InAl3Si2S2 [C2] / hybrid DFT (HSE06) (remark: doubtful: it includes the strain energy of another functional's geometry) / energy of mixing from Al2SiS and In2SiS in the I-42d structure -3.119 meV/atom